Calculated properties

## α-cristobalite SiO2(101) surface with a single-silanol density of 4.9 nm⁻², reaction O-Sb(OEt)2* + Se(SiMe3)2 → O-Sb(OEt)(Se(SiMe3))* + SiMe3(OEt) (ligand swap with a co-reactant; following O-H* + Sb(OEt)3 → O-Sb(OEt)2* + EtOH; the grafted Sb is bonded to one O of the surface), A = 1.63 nm² per surface cell
RPBE//r2SCAN+rVV10 results
remark: not checked against measurements; includes a rearrangement after desorption
desorption energy of the gaseous product: -1.29 eV